{"formula": "(010)-oriented MgCuInTe3 surface", "sg": "Cm, No. 8", "case": "8.9 Å thin film", "xc": "HSE06", "mean nearest-neighbor separation [angstrom]": 2.653, "height difference between the highest and lowest nuclei in the film [angstrom]": 7.294, "shortest interatomic distance [angstrom]": 2.555}
{"formula": "VAlO3", "sg": "P21/m", "case": "(100) surface, 4.9 Å film", "xc": "HSE06", "remark": "not the ground state", "mean nearest-neighbor separation [angstrom]": 1.780, "height difference between the highest and lowest nuclei in the film [angstrom]": 4.026, "shortest interatomic distance [angstrom]": 1.722}
{"formula": "(001)-oriented TlZnCl3 surface", "sg": "C2/m, No. 12", "case": "9.7 Å thin film", "xc": "HSE06", "mean nearest-neighbor separation [angstrom]": 2.433, "height difference between the highest and lowest nuclei in the film [angstrom]": 7.542, "shortest interatomic distance [angstrom]": 2.219}
{"formula": "(10-10)-oriented Rb2NaP surface", "sg": "P63/mmc, No. 194", "case": "4.6 Å thin film", "xc": "r²SCAN", "mean nearest-neighbor separation [angstrom]": 3.012, "height difference between the highest and lowest nuclei in the film [angstrom]": 3.808, "shortest interatomic distance [angstrom]": 2.651}
{"formula": "(110)-oriented Y4ZnAl3 surface", "sg": "P4/mmm, No. 123", "case": "12.4 Å thin film", "xc": "r²SCAN", "mean nearest-neighbor separation [angstrom]": 3.076, "height difference between the highest and lowest nuclei in the film [angstrom]": 10.40, "shortest interatomic distance [angstrom]": 3.011}
{"formula": "(010)-oriented Rb4IrO4 surface", "sg": "C2/m, No. 12", "case": "12.9 Å thin film", "xc": "HSE06", "mean nearest-neighbor separation [angstrom]": 2.259, "height difference between the highest and lowest nuclei in the film [angstrom]": 12.04, "shortest interatomic distance [angstrom]": 1.855}
{"formula": "(100)-oriented PbFCl-type NdSF surface", "case": "5.8 Å thin film", "xc": "PBEsol", "mean nearest-neighbor separation [angstrom]": 2.491, "height difference between the highest and lowest nuclei in the film [angstrom]": 5.941, "shortest interatomic distance [angstrom]": 2.266}
{"formula": "ScGeSe3", "sg": "Cmc21, No. 36", "case": "atomically thin sheet, layer count 2", "xc": "r2SCAN+rVV10", "mean nearest-neighbor separation [angstrom]": 2.554, "thickness d from the bottommost to the topmost atom [angstrom]": 16.01, "mean layer spacing [angstrom]": 9.498}